DFT results

Si substituting for Ru at the Σ3 (111)[1-10] symmetric tilt grain boundary in CsCl-type RuAl (one solute atom per 0.62 nm²) was studied in RPBE (remark: not checked against measurements; the fracture surfaces are metastable), where its effect of solute on work of separation, per solute atom, Rice-Wang (positive = cohesion-enhancing, negative = embrittling), ground-state solute site on either fracture surface equals -0.85 eV.

isolated Cd atom on suspended pristine graphene was studied in r2SCAN+rVV10 (remark: not checked against measurements), where its penetration barrier through the sheet from the landing site equals 12.85 eV.

Within r2SCAN + Landauer transport, the MnP-type NiSi(010) / CsCl-type IrAl(110) junction (listed from the bottom up, matched at 4:9 surface cells, strained by up to 1.9%, each crystal's close-packed rows turned from the last one's by 9°) (remark: this method missed its lab check on sharp joins of pure metals; an idealized interface) is found to have a resistance–area product (RA) of 4.39 fΩ m², an average electron backscattering probability at the interface for incidence from the lower NiSi of 74.2 %, an average reflection probability of electrons arriving from the overlying IrAl of 51.4 % and an areal Landauer conductance of 0.1429 ×10¹⁵ S/m².

An ordered monolayer of the phosphonic acid C4H11O3P (R-PO(OH)2 → RPO3* + H2, R = butyl) on Ru(0001) (clean surface) (4.54 molecules per nm², 2 per cell) was studied in r2SCAN+rVV10 on rev-vdW-DF2 geometries (remark: this kind of calculation missed its lab check; such changes were mostly too negative), where its work function shift relative to the uncoated surface equals -1.10 eV.

the second intermediate in the aqueous cleavage of the Ga-O bond of Ga(OH)2(H2O)-OZn(OH)(H2O)2 (a cluster model of an oxide of In, Ga, Zn or Sn, such as IGZO or ITO) by oxalic acid (3 further explicit waters, etchant at 1 mol/L, a path on which the metal first binds the new group; at this point: with the bond whole and a new group other than water on the metal) was studied in B3LYP-D4/C-PCM, where its Ga–O(leaving group) distance equals 1.954 Å.

Within DFT (r2SCAN), Au on Cu's site at the top of the slip by 1/2[1-10] on (110) in Cu (space group Fm-3m) (remark: not checked against measurements) is found to have an E_seg at the site nearest the fault plane, negative for binding of -0.010 eV and a minimum segregation energy among sites near the fault, negative if attractive of -0.032 eV.

Within one-shot HSE06 on r2SCAN+rVV10 orbitals and geometries, a free-standing (201) film of 5 cation layers cut from antipolar orthorhombic (Pbca) Hf0.5Zr0.5O2 (indexed on a 10.0 × 5.2 × 5.1 Å cell, Hf and Zr in alternate planes, bare) (remark: not checked against measurements) is found to have an energy of the uncleaved crystal above the bulk monoclinic phase (space group P21/c) of 54.8 meV per cation.

A C atom (bonded to 2 H, C and Si) of intact adsorbed Si(nPr)Cl3 on hydroxylated m-HfO2(-111) slab with 2.3 singly coordinated and 2.3 bridge-bonded OH groups per nm² of surface (coverage 0.76 per nm²) was studied in PBEsol ΔSCF on r2SCAN+rVV10 geometries (remark: its lab check passed, but had no case like this; at best metastable, as a reacted form is lower), where its C 1s core ionization energy (relative to the vacuum level of the surface with no adsorbate, calibrated using one experimental peak) equals 289.40 eV.

Within HSE06 ΔSCF on r2SCAN+rVV10 geometries, a C atom (bonded to 2 H, C and In; one of 3 alike) of gaseous triethylindium (InEt3) (isolated molecule) (remark: its lab check passed, but lacked some of these elements) is found to have a C 1s binding energy (referenced to the vacuum level, calibrated to one measured line) of 289.31 eV and a C 1s chemical shift referenced to the carbon atom bonded to 4 H in the free CH4 molecule of -1.53 eV.

Fe on C's site in C (space group Fd-3m) (net spin 0 μB at charge 0 and 1 μB at charge -1) was studied in DD-r2SCAN, where its trap level Et − Ev (−/0) equals 4.08 eV and its trap depth Ec − Et (−/0) equals 1.50 eV.

Within DFT (PBEsol), interstitial F at the coincidence interface of Al-terminated θ-CuAl2(001) with TiN(001) (one solute atom per 0.72 nm², matched at 1:4 surface cells, rotated by 0°, TiN strained by 0.3% and 0.3%) (remark: the same calculation in r2SCAN missed its lab check; an idealized interface, with no sites tried inside the TiN) is found to have a solute-induced change in the work of separation per solute atom in the Rice-Wang model, solute on the CuAl2 side after fracture (negative = embrittling) of -0.61 eV.

the gas-phase reaction SiMe3(NHtBu) → SiMe3 + NHtBu was studied in a collision-limit estimate on ωB97M(2)//PBE0-D3(BJ) (remark: not checked against measurements), where its common logarithm of an upper bound on the high-pressure-limit rate constant in s⁻¹ at 200 °C equals -27.7, its common logarithm of an upper bound on the high-pressure-limit rate constant in s⁻¹ at 300 °C equals -19.4 and its common logarithm of an upper bound on the high-pressure-limit rate constant in s⁻¹ at 400 °C equals -13.5.